Crystal  System  Method  Remark  Isotropic ²⁹Si hyperfine parameter A_iso [MHz]  A_dip(²⁹Si) (A∥ = A_iso + 2A_dip) [MHz]
elemental silicon-I  Ag at a substitutional site, charge -2, spin 1/2, about C1 symmetry, nucleus: Si with 4 Si at 2.36 to 2.37 Å, 5.84 Å from the atom with the most spin  PBEsol on HSE06 geometries  rough, as it's sensitive to the k-mesh; the isotropic part lacks core polarization  -12.0  -2.82